Computed values

formula; space group; functional; result
Li2H2O; P4/nmm; rev-vdW-DF2; formation energy -1.10 eV per atom
Ca2InNbO6; P21/c; DFT-r2SCAN; electronic permittivity by r2SCAN 4.39